Computed values

According to DFT-PBEsol, Nb3Ta2Mo [No. 38] (remark: without LO-TO splitting) has a highest Γ-point phonon frequency of 214 cm-1.
According to LAK, PdS2Cl6 [No. 2] (under 4 GPa) has a computed smallest direct gap of 1.670 eV.
According to BEEF-vdW, Y2Sc2O [No. 123] has a formation energy of -1.16 eV/atom.
At the r2SCAN+D3(BJ) level, BaSrBi2B2S8 [No. 8] shows a hole effective mass (harmonic mean over directions) of 0.716 m_e.
At the PET-MAD-S 1.6 (machine-learned potential) level, SrAu2Al [R-3m] shows a C44 of 24.22 GPa, a polycrystalline Poisson's ratio ν (Hill average) of 0.303, a longitudinal acoustic velocity (polycrystalline average) of 3.410 km/s, a polycrystalline shear wave velocity of 1.812 km/s and a Debye temperature derived from elastic moduli of 210.3 K.
At the DFT-PBEsol level, CsZnSb [P-6m2] shows a lowest optical-branch frequency at the BZ center (negative for an imaginary mode) of 54.28 cm-1, a directionally averaged lattice thermal conductivity κ_L at room temperature of 2.095 W/(m·K), a phonon thermal conductivity κ_ph in the plane normal to c at room temperature of 2.562 W/(m·K), a κ_ph ∥ c at room temperature of 1.162 W/(m·K) and a lattice thermal conductivity (κ_xx + κ_yy + κ_zz)/3 at room temperature with one isotope per element of 2.127 W/(m·K).
According to r2SCAN-L, Mo2NiGa [No. 216] has a DOS within ~0.2 eV of E_F of 0.938 states/eV per atom and a ⟨v_F⟩ of 2.696 10⁵ m/s.
According to N12, ZnCdHg2SeTe3 [No. 25] has a V/N of 31.7 Å^3/atom.
According to DFT-r2SCAN, Li2CdCl2Br2 [No. 65] (remark: doubtful) has a hole effective mass (harmonic mean over directions) of 0.789 m_e.
According to LAK, TiSi4C5 [I-4] has a computed VBM–CBM gap of 2.49 eV.
At the DFT-PBEsol level, WMnFeAl [No. 216] ((001)-plane biaxial strain: +2%) (remark: without LO-TO splitting) shows a highest Γ-point phonon frequency of 358 cm-1.
According to DFT-HSE06, Sc6InN7 [No. 139] has a V/N of 11.5 Å^3/atom.